Calculated properties

slab model of the antipolar orthorhombic Pbca HfO2 (100) surface (free-standing, 6 cation layers), orientation referred to a 10.0 Å × 5.2 Å × 5.0 Å cell, in-plane strain ε_xx = ε_yy = +1.5%, uncovered faces
functional: PBEsol on r²SCAN+rVV10 geometries
remark: not checked against measurements; it may have no barrier to the lower form; only metastable
surface energy per unit area (mean of both faces, relative to the equally strained crystal): 1.85 J m⁻²
formation energy from unstrained monoclinic (P21/c) bulk: 583.5 meV per cation
absolute difference in E_vac between the top and bottom surfaces: 0.00 eV

a free-standing (-101) film of 5 cation layers cut from monoclinic (P21/c) ZrO2, bare
functional: LDA on r²SCAN+rVV10 geometries
remark: not checked against measurements
surface energy per unit area (mean of both faces): 1.52 J m⁻²
ΔE vs. bulk monoclinic (P21/c): 671.9 meV per cation
absolute difference in E_vac between the top and bottom surfaces: 0.00 eV

unsupported ultrathin film of alpha-phase Al2O3 (corundum, R-3c) consisting of 6 cation layers parallel to (11-20), Miller indices refer to a 4.8 × 4.8 × 13.0 Å cell, 1 O per 36 Å² cell on each surface replaced by 2 F each
functional: r²SCAN on r²SCAN+rVV10 geometries
remark: not checked against measurements
surface energy per unit area (mean of both faces, relative to the crystal and free HF and H2O at 0 K): 0.81 J m⁻²
energy relative to the bulk α (corundum, R-3c) phase and free HF and H2O at 0 K: 149.3 meV per cation
substitution energy per O replaced with 2 F, relative to the clean slab, with HF as reactant and H2O as by-product (negative if exothermic): -3.289 eV
absolute difference in E_vac between the top and bottom surfaces: 0.00 eV

a free-standing (-101) film of 8 cation layers cut from monoclinic (P21/c) Hf0.5Zr0.5O2, Hf and Zr in alternate planes, with 3 HF taken up on each face per 35 Å² cell
functional: r²SCAN on r²SCAN+rVV10 geometries
remark: not checked against measurements
surface energy per unit area (mean of both faces, relative to the crystal and free HF at 0 K): -1.03 J m⁻²
total energy referenced to the bulk monoclinic (P21/c) crystal and isolated HF molecules at T = 0 K: -282.0 meV per cation
energy of adsorption on the initially bare film, per HF (negative when energetically favoured): -1.866 eV

free-standing brookite TiO2 nanosheet with (100) faces and 10 cation layers, indexing cell: 9.2 × 5.4 × 5.1 Å, adsorbates: none
functional: r²SCAN+rVV10
remark: not checked against measurements
surface energy per unit area (mean of both faces): 1.37 J m⁻²
absolute difference in E_vac between the top and bottom surfaces: 0.02 eV

cubic AlPd [P2_13], (100) surface plane, outer planes as cut: AlPd/AlPd/Pd/Al at depths of 0.0/1.0/2.4/2.5 Å
functional: r²SCAN+rVV10//rev-vdW-DF2
remark: not checked against measurements
surface energy per unit area: 1.77 J m⁻²

tetragonal Si2W [I4/mmm], (101) surface plane, outer planes as cut: Si/W/Si/Si at depths of 0.0/1.0/2.0/3.0 Å, axes: 3.2 × 3.2 × 7.9 Å
functional: r²SCAN+rVV10//rev-vdW-DF2
remark: not checked against measurements
surface energy per unit area: 2.55 J m⁻²

free-standing (01-11) film of 3 cation layers cut from hexagonal (P-3m1) La2O3, indexing cell: 3.9 × 3.9 × 6.1 Å, adsorbates: none
functional: PBEsol on r²SCAN+rVV10 geometries
remark: not checked against measurements
surface energy per unit area (mean of both faces): 0.74 J m⁻²
energy relative to the bulk hexagonal (P-3m1) phase: 420.8 meV per cation
absolute difference in E_vac between the top and bottom surfaces: 0.00 eV

tetragonal Pt2Si [I4/mmm], (110) surface plane, outer planes as cut: Si/Pt2/Si/Pt2 at depths of 0.0/1.4/2.8/4.2 Å, axes: 4.0 × 4.0 × 6.0 Å
functional: r²SCAN+rVV10//rev-vdW-DF2
remark: not checked against measurements
surface energy per unit area (at mid-range chemical potentials): 2.19 J m⁻²